Crystal & Case & Theory & Remark & Passivation reaction energy (negative if exothermic) exchanging atoms with F2 molecules (Fermi level at mid-gap of amorphous InGaZnO4) [eV] & Passivation reaction energy (negative if exothermic) from HF, releasing 1/2 H2 (Fermi level at mid-gap of amorphous InGaZnO4) [eV] \\
\hline
O-deficient site (V_O) with added F close to the a-SiO2/a-InGaZnO4 interface & within non-crystalline SiO2, 1.6 Å from interface no. 1 & HISS & one site in one model; includes a wider rearrangement of the stack; not checked against measurements & -3.79 & -0.75 \\